[rMS-RPBEl] HfCrN in P4/nmm, +2% uniaxial strain along [001], other dimensions held: mean density of states in a window of roughly ±0.2 eV centred on EF = 0.480 states/eV per atom, E_strained − E_unstrained = 5.092 meV per atom, tension-positive uniaxial stress = 7.416 GPa